Simulation summary

the gas-phase reaction SiCl2(CH3)2 → SiCl2CH3 + CH3 by optB88-vdW//PBE0-D3(BJ) (remark: not checked against measurements) => Δ<sub>r</sub>H(298 K) 364.7 kJ mol⁻¹
gas-phase reaction SiH3N(C(CH3)(NCH(CH3)2))(CH(CH3)2) → SiHN(C(CH3)(NCH(CH3)2))(CH(CH3)2) + H2 by RPBE//PBE0-D3(BJ) (remark: not checked against measurements) => Δ<sub>r</sub>H(298 K) 77.9 kJ mol⁻¹
gas-phase reaction Al(C2H5)2Cl → Al(C2H5)Cl + C2H5 by optB88-vdW//PBE0-D3(BJ) (remark: not checked against measurements) => Δ<sub>r</sub>H(298 K) 295.9 kJ mol⁻¹
the gas-phase ligand exchange WCl5 + SiH3N(CH3)2 → W(N(CH3)2)Cl4 + SiH3Cl by PBE0-D3(BJ)//ωB97X-D3(BJ) (remark: not checked against measurements; strong spin-orbit coupling is left out) => Δ<sub>r</sub>H(298 K) -70.2 kJ mol⁻¹